DFT results

LDA run on Ru₂ScP₂(100) slab (I4/mmm, no. 139), 7.9 Å thick film finished: electronic DOS in a window of about ±0.2 eV centered on the Fermi energy = 0.528 states/eV per atom
r2SCAN run on ErPd2Sn (Fm-3m) finished: electronic DOS in a window of about ±0.2 eV centered on the Fermi energy = 1.775 states/eV per atom, mean carrier speed at the Fermi energy = 1.610 10⁵ m/s, spin polarisation of the electronic states near the Fermi level = -75.22 %, maximum site-projected spin moment = 2.864 μB [observed: ordered moment 5.7 μB (L2_1 (Heusler), for Er)]
r2SCAN run on CoAg2Al2 (I4mm) finished: electronic DOS in a window of about ±0.2 eV centered on the Fermi energy = 0.341 states/eV per atom, spin polarisation of the electronic states near the Fermi level = -17.08 %, maximum site-projected spin moment = 1.213 μB
r2SCAN run on La5AgZn4 (P4/mmm) finished: electronic DOS in a window of about ±0.2 eV centered on the Fermi energy = 1.018 states/eV per atom
mBEEF run on GaZn₂La₃ (Cmmm, no. 65) finished: electronic DOS in a window of about ±0.2 eV centered on the Fermi energy = 1.082 states/eV per atom
HSE06 run on AlAuTa₂, (110)-oriented film, ~8 Å thick, outermost Al replaced by Sn finished: electronic DOS in a window of about ±0.2 eV centered on the Fermi energy = 0.415 states/eV per atom
PBEsol run on Ni₃Ge₂ (Pmma, no. 51) finished: electronic DOS in a window of about ±0.2 eV centered on the Fermi energy = 0.512 states/eV per atom, GH = 83.65 GPa, Young's modulus (Voigt–Reuss–Hill average) = 217.3 GPa, ν_VRH = 0.299, polycrystalline P-wave velocity = 5.822 km s⁻¹, transverse wave speed cT in a polycrystalline solid = 3.118 km s⁻¹
PBEsol run on Ba2Sr3Pd (Immm) finished: electronic DOS in a window of about ±0.2 eV centered on the Fermi energy = 0.989 states/eV per atom, GH = 8.94 GPa, Young's modulus (Voigt–Reuss–Hill average) = 22.10 GPa, ν_VRH = 0.237, polycrystalline P-wave velocity = 2.622 km s⁻¹, transverse wave speed cT in a polycrystalline solid = 1.540 km s⁻¹
PBEsol run on LaY2ScIn4 (R-3m) finished: electronic DOS in a window of about ±0.2 eV centered on the Fermi energy = 0.628 states/eV per atom, GH = 22.10 GPa, Young's modulus (Voigt–Reuss–Hill average) = 59.22 GPa, elastic stiffness coefficient c11 = 113.4 GPa, elastic stiffness coefficient c12 = 44.81 GPa, elastic stiffness coefficient c13 = 28.90 GPa
r2SCAN+rVV10 run on Pt₃FeV₂(010) slab (Cmmm, no. 65), 5.7 Å thick film (remark: not the ground state) finished: electronic DOS in a window of about ±0.2 eV centered on the Fermi energy = 0.897 states/eV per atom, spin polarisation of the electronic states near the Fermi level = 9.29 %, maximum site-projected spin moment = 2.973 μB
LDA run on BiYLa(100) slab (P4/nmm, no. 129), 9.2 Å thick film finished: electronic DOS in a window of about ±0.2 eV centered on the Fermi energy = 1.444 states/eV per atom
PBEsol run on IrMn₂Si(110) slab (F4̄3m, no. 216), 4.1 Å thick film finished: electronic DOS in a window of about ±0.2 eV centered on the Fermi energy = 0.727 states/eV per atom, spin polarisation of the electronic states near the Fermi level = -48.38 %, maximum site-projected spin moment = 3.817 μB